Zr₂RuPdBi₂ (I-42d) by DFT (r2SCAN) → average QTAIM charge of Zr 1.57 e, average QTAIM charge of Ru -1.27 e, average QTAIM charge of Pd -1.18 e, average QTAIM charge of Bi -0.34 e
Pd9PtAu2 (P4/mmm) by DFT (r2SCAN) → average QTAIM charge of Pd 0.06 e, average QTAIM charge of Pt -0.20 e, average QTAIM charge of Au -0.16 e
HgCdS₂ (P-4m2) by r²SCAN+rVV10 → average QTAIM charge of Hg 0.59 e, average QTAIM charge of Cd 0.93 e, average QTAIM charge of S -0.76 e
Ti₂NiRhSb₂ (R3m) by DFT (r2SCAN) → average QTAIM charge of Ti 1.41 e, average QTAIM charge of Ni -0.84 e, average QTAIM charge of Rh -1.28 e, average QTAIM charge of Sb -0.35 e
LuSc₃(BO₃)₄ (P-1) by DFT (r2SCAN) → average QTAIM charge of Lu 2.29 e, average QTAIM charge of Sc 2.19 e, average QTAIM charge of B 2.42 e, average QTAIM charge of O -1.55 e
Mg4Rh2Ag3 (P-3m1) by DFT (r2SCAN) → average QTAIM charge of Mg 1.57 e, average QTAIM charge of Rh -1.73 e, average QTAIM charge of Ag -0.93 e
Ca5As3H (P63/mcm) by DFT (r2SCAN) → average QTAIM charge of Ca 1.39 e, average QTAIM charge of As -2.05 e, average QTAIM charge of H -0.81 e
Ba3CaI8 (Cm) by r²SCAN+rVV10 → average QTAIM charge of Ba 1.52 e, average QTAIM charge of Ca 1.54 e, average QTAIM charge of I -0.76 e
Cr₄ZnGaN₂ (P-6m2) by DFT (r2SCAN) → average QTAIM charge of Cr 1.02 e, average QTAIM charge of Zn -0.38 e, average QTAIM charge of Ga -0.54 e, average QTAIM charge of N -1.58 e
Mg₂RhSn₂ (C2/m) by DFT (r2SCAN) → average QTAIM charge of Mg 1.55 e, average QTAIM charge of Rh -1.82 e, average QTAIM charge of Sn -0.64 e
distorted infinite-layer CaFeO₂ by r²SCAN+U → average QTAIM charge of Ca 1.56 e, average QTAIM charge of Fe 1.28 e, average QTAIM charge of O -1.42 e
Y₄GeCBi (Cmcm) by DFT (r2SCAN) → average QTAIM charge of Y 1.63 e, average QTAIM charge of Ge -2.25 e, average QTAIM charge of C -2.32 e, average QTAIM charge of Bi -1.94 e
Ba2Ca2Bi2S (I4/mmm) by r²SCAN+rVV10 → average QTAIM charge of Ba 1.32 e, average QTAIM charge of Ca 1.41 e, average QTAIM charge of Bi -1.95 e, average QTAIM charge of S -1.55 e
NaLi₂TcO₄ (I-42m) by DFT (r2SCAN) → average QTAIM charge of Na 0.88 e, average QTAIM charge of Li 0.90 e, average QTAIM charge of Tc 2.14 e, average QTAIM charge of O -1.20 e
Au₄SnSb (F-43m) by DFT (r2SCAN) → average QTAIM charge of Au -0.24 e, average QTAIM charge of Sn 0.65 e, average QTAIM charge of Sb 0.30 e
DyCo₃Ga₂ (P6/mmm) by DFT (r2SCAN) → average QTAIM charge of Dy 1.54 e, average QTAIM charge of Co -0.42 e, average QTAIM charge of Ga -0.14 e